## TiW in Pm$\bar{3}$m, cubic
MACE-MPA-0 (machine-learned potential) results
energy of mixing from W and Ti in the Im-3m structure: 42.94 meV/atom